Relaxed structures from a DFT study of a free-standing (101) film of 6 cation layers cut from anatase (I41/amd) TiO2; 2×1 cell, bare, doped with 2 Al for Ti and 1 O vacancy per 39 Å² cell

They can include metastable forms, forms that only their symmetry keeps from distorting, and reference structures, such as a clean host or a free molecule. Many lattices were held, and may come from another functional. Learned potentials proposed many of the starting structures, and made any amorphous part.

A film (2 Al, 47 O and 22 Ti atoms), relaxed in r2SCAN+rVV10:
71
Lattice="7.5494 0 0 1.8873 5.1251 0 0 0 33.8" pbc="T T F"
O 3.762 3.19 6.996
O 7.538 3.19 6.997
O 3.763 0.174 7.648
O 7.537 0.174 7.649
Ti 3.763 4.788 7.862
Ti 7.537 4.788 7.861
O 1.876 1.627 8.399
O 5.65 1.627 8.397
Ti 3.763 2.011 8.411
Ti 7.537 2.01 8.412
O 3.764 3.85 9.367
O 7.538 3.85 9.367
O 3.765 1.602 10.451
O 7.538 1.602 10.452
Ti 7.539 3.349 11.295
Ti 3.765 3.351 11.297
O 1.877 3.756 11.377
O 5.652 3.756 11.378
O 1.877 0.125 11.924
O 5.652 0.125 11.928
Ti 3.764 0.497 12.013
Ti 7.539 0.493 12.017
O 3.763 2.307 12.836
O 7.541 2.307 12.836
O 3.762 0.116 13.968
O 7.544 0.116 13.971
Ti 3.768 1.916 14.765
Ti 7.54 1.914 14.756
O 1.878 2.302 14.875
O 5.654 2.304 14.866
O 3.766 3.784 15.441
O 7.54 3.787 15.425
Ti 5.655 4.166 15.541
Ti 1.876 4.156 15.554
O 3.773 0.855 16.328
O 7.533 0.858 16.331
O 1.864 3.799 17.479
O 5.668 3.801 17.476
Ti 7.539 0.494 18.242
Ti 3.766 0.493 18.263
O 1.876 0.881 18.352
O 5.656 0.865 18.391
O 3.767 2.353 18.918
O 7.54 2.352 18.959
Ti 5.651 2.745 19.045
Ti 1.88 2.721 19.069
O 1.927 4.542 19.825
O 5.608 4.555 19.836
O 1.912 2.35 20.993
O 5.621 2.38 20.967
Ti 1.877 4.201 21.736
Ti 5.665 4.187 21.8
O 7.537 4.592 21.794
O 3.772 4.551 21.987
O 7.547 0.926 22.413
O 3.764 0.922 22.477
Ti 5.659 1.331 22.5
Ti 1.877 1.317 22.599
O 5.75 3.071 23.347
O 1.774 3.15 23.305
O 5.674 0.789 24.412
O 1.858 1.037 24.618
Al 1.85 2.816 25.064
O 3.738 2.926 25.233
Ti 5.68 2.597 25.398
O 7.578 2.975 25.527
Al 3.764 4.678 25.546
Ti 7.556 4.941 25.893
O 1.969 4.469 25.957
O 5.553 4.468 26.016
O 5.635 1.386 26.804

A film (2 Al, 47 O and 22 Ti atoms), relaxed in r2SCAN+rVV10:
71
Lattice="7.5494 0 0 1.8873 5.1251 0 0 0 33.7" pbc="T T F"
O 3.758 3.124 7.011
O 7.533 3.124 7.008
O 3.758 0.111 7.66
O 7.533 0.111 7.66
Ti 3.758 4.724 7.872
Ti 7.533 4.724 7.87
O 1.871 1.562 8.413
O 5.646 1.562 8.413
Ti 3.759 1.945 8.428
Ti 7.534 1.946 8.425
O 3.759 3.788 9.38
O 7.531 3.789 9.377
O 3.757 1.541 10.47
O 7.535 1.544 10.464
Ti 3.758 3.29 11.305
Ti 7.531 3.293 11.303
O 1.871 3.698 11.388
O 5.644 3.698 11.391
O 1.872 0.065 11.944
O 5.644 0.066 11.937
Ti 3.758 0.433 12.04
Ti 7.533 0.433 12.03
O 7.527 2.254 12.846
O 3.759 2.25 12.851
O 3.768 0.065 14
O 7.53 0.065 13.974
Ti 3.762 1.864 14.765
Ti 7.527 1.869 14.761
O 1.87 2.25 14.876
O 5.643 2.259 14.89
O 3.763 3.741 15.437
O 7.529 3.73 15.461
Ti 1.872 4.1 15.555
Ti 5.643 4.107 15.599
O 7.507 0.806 16.325
O 3.758 0.824 16.357
O 1.913 3.751 17.463
O 5.631 3.781 17.536
Ti 7.524 0.462 18.229
Ti 3.75 0.468 18.258
O 1.864 0.84 18.373
O 5.629 0.85 18.41
O 7.526 2.33 18.876
O 3.761 2.311 19.046
Ti 1.853 2.691 19.06
Ti 5.646 2.681 19.155
O 1.8 4.51 19.782
O 5.587 4.556 19.897
O 1.768 2.372 20.987
O 5.883 2.432 21.045
Ti 1.817 4.128 21.7
Ti 5.817 4.359 21.77
O 7.651 4.926 21.935
O 3.397 4.954 21.923
O 3.72 1.038 22.404
Al 5.388 1.574 22.547
Al 2.017 1.441 22.557
O 1.822 3.116 23.303
O 5.49 3.294 23.267
O 5.812 1.074 24.247
O 1.688 0.958 24.305
Ti 1.812 2.828 25.288
Ti 5.61 2.901 25.279
O 3.705 3.206 25.348
O 7.488 3.262 25.294
Ti 1.801 0.05 25.815
Ti 5.648 0.102 25.753
O 5.615 4.746 25.931
O 1.813 4.664 26.068
O 1.817 1.635 26.692
O 5.591 1.668 26.652

A film (2 Al, 47 O and 22 Ti atoms), relaxed in r2SCAN+rVV10:
71
Lattice="7.5494 0 0 1.8873 5.1251 0 0 0 33.8" pbc="T T F"
O 3.8 3.144 7.002
O 7.578 3.145 6.995
O 3.801 0.129 7.652
O 7.576 0.129 7.651
Ti 3.802 4.742 7.868
Ti 7.575 4.744 7.86
O 1.914 1.582 8.404
O 5.688 1.582 8.399
Ti 3.801 1.966 8.417
Ti 7.576 1.964 8.409
O 3.804 3.803 9.373
O 7.572 3.806 9.366
O 7.576 1.558 10.449
O 3.804 1.556 10.461
Ti 3.805 3.299 11.308
Ti 7.574 3.313 11.291
O 1.915 3.713 11.373
O 5.689 3.71 11.387
O 1.917 0.08 11.93
O 5.688 0.08 11.929
Ti 7.579 0.449 12.004
Ti 3.8 0.454 12.03
O 3.798 2.26 12.847
O 7.577 2.264 12.831
O 0.032 0.072 13.957
O 3.804 0.071 13.99
Ti 7.567 1.889 14.743
Ti 3.81 1.857 14.789
O 1.915 2.257 14.875
O 5.687 2.266 14.871
O 3.807 3.746 15.442
O 7.574 3.74 15.437
Ti 1.92 4.115 15.515
Ti 5.688 4.127 15.582
O 7.538 0.82 16.307
O 3.821 0.807 16.356
O 1.94 3.773 17.447
O 5.685 3.748 17.525
Ti 7.579 0.493 18.204
Ti 3.776 0.38 18.319
O 1.914 0.854 18.309
O 5.674 0.778 18.444
O 7.581 2.332 18.881
O 3.799 2.274 18.97
Ti 1.928 2.705 18.988
Ti 5.666 2.622 19.119
O 1.983 4.546 19.776
O 5.513 4.476 19.914
O 1.923 2.438 20.925
O 5.827 2.301 20.996
Ti 1.656 4.234 21.643
Al 5.833 4.06 21.683
O 7.502 4.704 21.836
O 0.49 0.629 22.231
O 3.589 0.7 22.295
Al 5.278 1.39 22.449
Ti 1.997 1.536 22.566
O 5.261 3.154 23.162
O 1.94 3.24 23.297
O 5.705 0.972 24.16
O 1.831 1.014 24.449
Ti 5.575 2.884 25.117
O 7.469 3.234 25.164
Ti 1.805 2.839 25.393
O 3.67 3.228 25.417
Ti 5.604 0.088 25.709
Ti 1.81 0.052 25.93
O 5.603 4.699 25.937
O 1.779 4.676 26.098
O 5.573 1.68 26.538
O 1.76 1.657 26.805

A film (2 Al, 47 O and 22 Ti atoms), relaxed in r2SCAN+rVV10:
71
Lattice="7.5494 0 0 1.8873 5.1251 0 0 0 33.8" pbc="T T F"
O 3.719 3.116 7.002
O 7.495 3.117 7.002
O 3.719 0.103 7.651
O 7.494 0.102 7.653
Ti 3.72 4.716 7.865
Ti 7.494 4.716 7.867
O 1.832 1.554 8.407
O 5.606 1.554 8.405
Ti 3.719 1.938 8.418
Ti 7.494 1.938 8.417
O 3.722 3.779 9.371
O 7.491 3.779 9.372
O 3.721 1.533 10.459
O 7.492 1.533 10.458
Ti 3.719 3.282 11.3
Ti 7.496 3.284 11.305
O 1.833 3.691 11.377
O 5.607 3.687 11.388
O 1.831 0.057 11.931
O 5.607 0.057 11.936
Ti 3.718 0.425 12.024
Ti 7.495 0.432 12.017
O 3.71 2.242 12.843
O 7.506 2.238 12.841
O 7.494 0.047 13.978
O 3.715 0.055 13.976
Ti 3.714 1.854 14.761
Ti 7.5 1.855 14.778
O 1.835 2.237 14.894
O 5.605 2.249 14.858
O 3.713 3.727 15.439
O 7.498 3.72 15.451
Ti 1.832 4.121 15.553
Ti 5.605 4.085 15.551
O 3.749 0.79 16.336
O 7.48 0.801 16.331
O 5.576 3.715 17.467
O 1.84 3.775 17.517
Ti 3.712 0.395 18.229
Ti 7.513 0.446 18.303
O 1.848 0.857 18.334
O 5.601 0.758 18.415
O 7.489 2.317 18.911
O 3.712 2.262 18.963
Ti 1.853 2.687 19.045
Ti 5.589 2.615 19.07
O 5.541 4.425 19.811
O 1.99 4.593 19.888
O 5.595 2.248 20.988
O 1.701 2.507 20.958
Ti 5.823 4.069 21.687
Al 1.632 4.213 21.657
O 7.478 4.751 21.816
O 3.022 0.387 22.209
O 7.638 0.768 22.352
Al 5.913 1.328 22.524
Ti 1.718 1.556 22.566
O 5.787 3.016 23.279
O 1.921 3.292 23.267
O 5.544 0.851 24.252
O 1.837 1.054 24.452
Ti 5.637 2.819 25.255
O 3.773 3.24 25.308
Ti 1.9 2.861 25.364
O 7.555 3.184 25.362
Ti 5.625 0.016 25.807
Ti 1.877 0.081 25.938
O 5.645 4.637 26.066
O 1.883 4.691 26.099
O 5.639 1.626 26.647
O 1.943 1.673 26.798

A film (2 Al, 47 O and 22 Ti atoms), relaxed in r2SCAN+rVV10:
71
Lattice="7.5494 0 0 1.8873 5.1251 0 0 0 33.9" pbc="T T F"
O 3.788 3.261 7.019
O 7.543 3.27 6.984
O 7.552 0.256 7.631
O 3.779 0.247 7.675
Ti 3.777 4.858 7.88
Ti 7.554 4.871 7.852
O 1.889 1.704 8.4
O 5.667 1.702 8.412
Ti 3.775 2.087 8.443
Ti 7.555 2.087 8.392
O 3.753 3.929 9.388
O 7.579 3.923 9.354
O 7.564 1.67 10.442
O 3.77 1.683 10.477
Ti 3.781 3.404 11.333
Ti 7.551 3.474 11.276
O 1.898 3.843 11.416
O 5.66 3.85 11.356
O 5.671 0.203 11.941
O 1.886 0.208 11.966
Ti 7.565 0.61 11.981
Ti 3.765 0.566 12.07
O 7.524 2.418 12.788
O 3.805 2.364 12.872
O 3.773 0.124 13.991
O 7.565 0.327 14.071
Al 7.541 2.108 14.544
Ti 3.812 1.88 14.829
O 1.839 2.25 14.903
O 5.724 2.221 14.973
O 7.539 3.769 15.334
Ti 1.895 4.135 15.327
O 3.801 3.737 15.389
Ti 5.686 4.115 15.585
O 3.765 0.846 16.392
O 1.892 4.904 16.947
O 5.682 3.826 17.509
Ti 3.761 0.556 18.316
O 5.646 0.935 18.512
Ti 7.552 0.538 18.573
O 1.908 0.903 18.567
O 3.723 2.451 18.929
O 7.608 2.422 18.999
Ti 5.634 2.792 19.072
Al 1.906 2.564 19.358
O 1.881 4.346 19.827
O 5.673 4.548 19.909
O 5.642 2.309 21.029
O 1.923 2.256 21.113
Ti 5.681 4.107 21.831
Ti 1.882 4.064 21.919
O 7.56 4.466 21.934
O 3.776 4.471 21.959
O 3.787 0.823 22.546
O 7.55 0.83 22.484
Ti 1.896 1.199 22.625
Ti 5.667 1.269 22.568
O 5.677 2.992 23.423
O 1.881 3.005 23.458
O 5.694 0.746 24.513
O 1.867 0.753 24.547
Ti 1.889 2.59 25.508
Ti 5.669 2.589 25.457
O 3.777 2.974 25.487
O 7.555 2.972 25.501
Ti 3.779 4.93 26.049
Ti 7.555 4.943 26.021
O 5.666 4.429 26.226
O 1.893 4.42 26.27
O 1.901 1.406 26.916
O 5.656 1.416 26.881

A film (2 Al, 47 O and 22 Ti atoms), relaxed in r2SCAN+rVV10:
71
Lattice="7.5494 0 0 1.8873 5.1251 0 0 0 33.7" pbc="T T F"
O 3.788 3.117 7.004
O 7.555 3.114 7.013
O 3.784 0.104 7.656
O 7.555 0.104 7.656
Ti 3.78 4.717 7.862
Ti 7.558 4.716 7.87
O 1.894 1.555 8.407
O 5.671 1.553 8.418
Ti 3.782 1.936 8.424
Ti 7.557 1.938 8.433
O 3.772 3.788 9.372
O 7.56 3.781 9.378
O 3.778 1.539 10.452
O 7.566 1.539 10.483
Ti 3.775 3.291 11.29
Ti 7.559 3.282 11.301
O 1.891 3.699 11.398
O 5.667 3.69 11.378
O 5.672 0.067 11.929
O 1.89 0.056 11.952
Ti 3.783 0.421 12.02
Ti 7.553 0.427 12.07
O 3.755 2.245 12.828
O 7.552 2.263 12.865
O 3.818 0.056 13.952
O 7.54 0.085 14.029
Ti 3.767 1.875 14.729
Ti 7.544 1.874 14.766
O 1.872 2.267 14.91
O 5.657 2.258 14.873
O 3.769 3.75 15.369
O 7.555 3.733 15.539
Ti 5.648 4.105 15.549
Ti 1.891 4.094 15.657
O 3.699 0.808 16.275
O 7.49 0.848 16.397
O 2.125 3.844 17.547
O 5.563 3.794 17.48
Ti 3.715 0.436 18.174
Ti 7.726 0.663 18.263
O 5.283 1.262 18.433
O 2.007 1.229 18.454
O 7.504 2.46 18.889
Al 5.801 2.861 19.075
Al 1.624 2.99 19.072
O 9.259 4.726 19.745
O 5.599 4.552 19.778
O 5.498 2.434 20.843
O 1.987 2.543 20.808
Ti 1.832 4.339 21.716
Ti 5.589 4.287 21.701
O 7.484 4.641 21.811
O 3.709 4.702 21.758
O 7.498 1.092 22.248
Ti 1.849 1.477 22.35
O 3.707 1.008 22.359
Ti 5.588 1.438 22.374
O 1.828 3.198 23.225
O 5.583 3.16 23.236
O 1.796 0.941 24.298
O 5.636 0.921 24.326
Ti 1.821 2.752 25.283
Ti 5.6 2.752 25.281
O 3.709 3.14 25.274
O 7.486 3.142 25.29
Ti 3.709 5.103 25.79
Ti 7.491 5.106 25.822
O 1.827 4.592 26.039
O 5.595 4.601 26.01
O 1.831 1.569 26.68
O 5.587 1.58 26.696

A film (2 Al, 47 O and 22 Ti atoms), relaxed in r2SCAN+rVV10:
71
Lattice="7.5494 0 0 1.8873 5.1251 0 0 0 33.7" pbc="T T F"
O 3.837 3.046 7.05
O 7.635 3.046 6.995
O 0.074 0.027 7.68
O 3.842 0.037 7.666
Ti 3.855 4.642 7.919
Ti 7.607 4.651 7.852
O 1.962 1.486 8.441
O 5.732 1.482 8.413
Ti 7.62 1.862 8.408
Ti 3.848 1.876 8.467
O 3.886 3.698 9.422
O 7.566 3.716 9.359
O 7.634 1.476 10.436
O 3.845 1.449 10.529
Ti 7.629 3.255 11.264
O 1.961 3.642 11.322
Ti 3.823 3.136 11.374
O 5.722 3.556 11.491
O 5.739 0.002 11.891
Ti 7.64 0.369 11.971
O 3.846 5.076 11.979
Ti 3.825 0.28 12.121
O 7.719 2.208 12.797
O 3.667 2.136 12.946
O 0.058 0.092 13.927
O 5.873 5.078 14.022
Ti 7.359 1.877 14.646
Al 3.997 1.716 14.69
O 5.661 2.357 14.891
O 8.091 3.392 15.246
O 3.635 3.479 15.297
Al 5.325 4.162 15.497
Ti 2.044 4.29 15.593
O 3.388 0.841 16.158
O 7.677 0.914 16.275
O 5.689 3.838 17.256
O 1.891 3.885 17.474
Ti 3.718 0.595 18.043
O 5.606 0.957 18.128
Ti 7.494 0.558 18.256
O 1.835 0.919 18.397
O 3.737 2.424 18.769
O 7.498 2.421 18.862
Ti 5.617 2.85 18.85
Ti 1.84 2.778 18.998
O 5.634 4.595 19.647
O 1.769 4.625 19.792
O 5.594 2.411 20.823
O 1.868 2.431 20.894
Ti 5.609 4.215 21.628
Ti 1.822 4.239 21.734
O 3.722 4.608 21.75
O 7.483 4.59 21.781
O 3.718 0.962 22.299
O 7.493 0.976 22.331
Ti 1.844 1.356 22.417
Ti 5.593 1.391 22.372
O 5.59 3.124 23.212
O 1.836 3.122 23.271
O 1.842 0.868 24.333
O 5.596 0.881 24.317
Ti 1.829 2.716 25.295
Ti 5.604 2.708 25.27
O 3.718 3.094 25.304
O 7.489 3.098 25.284
Ti 3.721 5.057 25.84
Ti 7.487 5.063 25.819
O 1.827 4.548 26.045
O 5.606 4.55 26.042
O 1.822 1.529 26.705
O 5.609 1.536 26.686

A film (2 Al, 47 O and 22 Ti atoms), relaxed in r2SCAN+rVV10:
71
Lattice="7.5494 0 0 1.8873 5.1251 0 0 0 33.7" pbc="T T F"
O 3.784 3.117 7.006
O 7.538 3.129 7.01
O 3.776 0.093 7.694
O 7.546 0.108 7.65
Ti 3.769 4.715 7.882
Ti 7.554 4.72 7.9
O 1.886 1.554 8.408
O 5.662 1.559 8.421
Ti 3.772 1.945 8.418
Ti 7.551 1.946 8.408
O 3.731 3.771 9.378
O 7.593 3.76 9.392
O 3.78 1.54 10.471
O 7.535 1.499 10.46
Ti 7.53 3.219 11.339
Ti 3.787 3.257 11.334
O 5.666 3.696 11.317
O 1.88 3.593 11.47
O 1.879 0.057 11.861
O 7.547 5.117 11.946
Ti 3.785 0.397 11.988
Ti 7.541 0.365 11.979
O 7.388 2.161 12.866
O 3.947 2.26 12.881
O 0.089 0.006 13.943
O 3.652 0.111 13.9
Al 3.551 1.811 14.608
Al 7.717 1.752 14.63
O 1.853 2.235 14.786
O 7.256 3.426 15.235
O 3.906 3.508 15.295
Ti 1.991 4.025 15.432
Ti 5.673 4.259 15.513
O 7.383 0.816 16.166
O 3.927 0.905 16.177
O 1.888 3.828 17.319
O 5.596 3.889 17.407
Ti 7.509 0.589 18.04
Ti 3.755 0.581 18.153
O 1.86 0.955 18.163
O 5.638 0.938 18.312
O 3.746 2.42 18.837
O 7.523 2.429 18.775
Ti 1.856 2.81 18.934
Ti 5.636 2.814 18.962
O 1.874 4.602 19.68
O 5.622 4.635 19.736
O 1.845 2.423 20.837
O 5.648 2.446 20.865
Ti 1.861 4.262 21.625
Ti 5.63 4.264 21.682
O 3.743 4.62 21.762
O 7.523 4.632 21.752
O 3.746 0.998 22.316
O 7.521 0.988 22.304
Ti 1.854 1.407 22.399
Ti 5.638 1.395 22.404
O 1.853 3.147 23.218
O 5.637 3.151 23.243
O 1.854 0.905 24.321
O 5.636 0.903 24.325
Ti 1.857 2.751 25.264
Ti 5.631 2.752 25.277
O 3.744 3.134 25.283
O 7.52 3.133 25.29
Ti 3.743 5.098 25.831
Ti 7.521 5.096 25.834
O 1.858 4.584 26.041
O 5.631 4.584 26.044
O 1.859 1.575 26.686
O 5.63 1.571 26.694
